Computed values

Within PBEsol ΔSCF on r2SCAN+rVV10 geometries, a surface N atom (bonded to 2 H and 2 Si; donating 2 H bonds to O; 1.3 Å below the adsorbate-free surface's top heavy atom) beside intact adsorbed WF6 on β-Si₃N₄ (0001) facet functionalized with OH at 6.0/nm² and NH at 6.0/nm² (adsorption density 0.67 nm⁻²) (remark: its lab check passed, but had no case like this; the surface is metastable, as it has a lower form; a bond of the surface opens) is found to have a core-level N 1s binding energy (from the vacuum level of the adsorbate-free surface, calibrated to one measured line) of 405.57 eV and a core-level N 1s binding-energy shift (relative to the substrate's own line) of 2.65 eV.